Computed values

MgBe2H6 [C2/c] was studied in r2SCAN meta-GGA, where its volume equals 8.7 Å³ per atom. Within r2SCAN meta-GGA, orthorhombic Cu3MnGa2Se6 [Fdd2, #43] is found to have a formation energy of -0.57 eV per atom. triclinic BaWC2 [P1, #1] was studied in r2SCAN+rVV10, where its volume equals 18.8 Å³ per atom. Within r2SCAN+U, FeSc2AlO6 [P-6m2] is found to have a gain of a spin spiral over the lowest collinear order of 17.9 meV per magnetic atom, a twist of the spin spiral of 750 ° per nm, a period of the spin spiral of 5 Å and an angle from collinear of the spiral's nearest spins that turn of 60 °. Within r2SCAN+rVV10, trigonal In2SnO2 [P-3, #147] is found to have a formation energy of -1.20 eV per atom. Within r2SCAN meta-GGA, orthorhombic Ti2TaN2 [Cmce, #64] is found to have a volume of 11.5 Å³ per atom. Within r2SCAN meta-GGA, tetragonal RuRhAl2 [P4/mmm, #123] is found to have a formation energy of -0.98 eV per atom. Na4Mn2Sc3RhO10 [P3m1] was studied in HSE06 hybrid DFT, where its calculated least direct gap equals 2.87 eV. Within r2SCAN+rVV10, monoclinic Au2SiTe3 [P21/c, #14] (spin-paired calculation) is found to have a formation energy of -0.03 eV per atom. the orthorhombic Cs5CuGe2S8 (011) surface [Immm, #71] was studied in r2SCAN meta-GGA, where its surface energy equals 0.17 J/m². Within r2SCAN meta-GGA, ZrTi5C6 [C2/m] is found to have a magnetic moment of 0.00 μB per atom. the hexagonal K3As (10-10) surface [P63/mmc, #194] (same facet, different termination) was studied in r2SCAN+rVV10 (remark: may be polar), where its surface energy equals 0.46 J/m².